Computed values

Compound & Space group & Method & Enthalpy of mixing ΔH_mix from the P21/m end members CaAl2O4 and CaIn2O4 [meV per atom] \\
\hline
Ca2Al3InO8 & Pm & rMS-RPBEl & 50.16 \\